{"formula": "Zn4MoZr", "sg": "F-43m", "case": "(111) biaxial strain, ε = -0.5%", "xc": "DFT-PBEsol", "average DOS within approximately ±0.2 eV of the Fermi level [states/eV per atom]": 0.435, "E_strain [meV atom⁻¹]": 0.681, "mean biaxial stress (tension positive) [GPa]": -1.524}
{"formula": "LiNbO3-type magnesium metastannate", "xc": "DFT-r2SCAN", "density [g/cm³]": 5.704, "mean nearest-neighbor separation [Å]": 2.035, "lattice parameter along the a axis [Å]": 5.239, "mean distance d_avg of the 3 nearest atoms from the Mg site [Å]": 2.036}
{"formula": "GaRh2BaAs", "sg": "I4mm", "case": "(100) biaxial strain, ε = -0.5%", "xc": "MS-PBEl", "average DOS within approximately ±0.2 eV of the Fermi level [states/eV per atom]": 0.259}
{"formula": "zirconium trisulphide", "sg": "P2_1/m", "case": "under uniaxial strain of +2.25% in the [100] direction", "xc": "GFN1-xTB (tight binding)", "remark": "doubtful: it relaxed to a cell whose proportions differ from the given one's by over 8%", "atomic volume [Å³/atom]": 19.2}
{"formula": "VF2Cl2", "sg": "P2/c", "case": "at p = 4.5 GPa", "xc": "rVV10", "lowest zone-center optical phonon frequency (negative if imaginary) [1/cm]": 84.68}
{"formula": "tantalum digermanide", "sg": "Fddd", "xc": "DFT-r2SCAN", "lowest zone-center optical phonon frequency (negative if imaginary) [1/cm]": 101.0}
{"formula": "LiHgN", "sg": "R3m", "case": "on the lattice of LiCdN", "xc": "DFT-PBEsol", "average DOS within approximately ±0.2 eV of the Fermi level [states/eV per atom]": 0.206}
{"formula": "AgHf3", "sg": "P4/mmm", "xc": "LAK", "formation enthalpy [eV/atom]": 0.05}
{"formula": "SnIrTe", "sg": "P2_1/c", "case": "-4.5% (001) biaxial strain, out-of-plane dimension fixed", "xc": "DFT-r2SCAN", "remark": "doubtful: two programs disagree under PBEsol", "E_strain [meV atom⁻¹]": 98.81}
{"formula": "ordered Pt3Si0.5Ge1.5", "sg": "C2/m", "case": "under uniaxial strain of +1.6% in the [100] direction, other dimensions fixed", "xc": "DFT-PBEsol", "lowest zone-center optical phonon frequency (negative if imaginary) [1/cm]": 50.83}
{"formula": "Zn2NH", "sg": "R-3m", "xc": "DFT-HSE06", "remark": "doubtful", "calculated band-gap energy [eV]": 0.37}
{"formula": "ilmenite-type zinc tin trioxide", "sg": "R-3", "case": "(0001) biaxial strain, ε = +3%", "xc": "DFT-PBEsol", "remark": "doubtful", "static dielectric constant": 17.6}